crystal & case & functional & remark & result \\
\hline
planar-constrained hexagonal h-GaN with 8.33% of the cations replaced by In & -2% biaxial strain relative to the wurtzite phase's (0001) plane, one Ga44In4N48 SQS cell & r²SCAN+rVV10 & not checked against measurements & a lattice parameter 3.143 Å; lattice constant c 5.585 Å \\
reaction MoO2(acac)2* → MoO(acac)2* + O* on Mo(110) precovered with 9.1 O per nm² & 1.75 nm² cell, acac: acetylacetonate & RPBE//rev-vdW-DF2 & the saddle is mainly another motion than the bond's breaking; it binds differently on the clean surface & transition-state energy relative to that on the clean surface, both referenced to the gas phase 1.59 eV \\